First-principles data

Calculations on Hf2PtSe10Sn2 in P3m1 with rSCAN (remark: doubtful: it includes the strain energy of another functional's geometry) yield an enthalpy of formation of -0.87 eV/atom.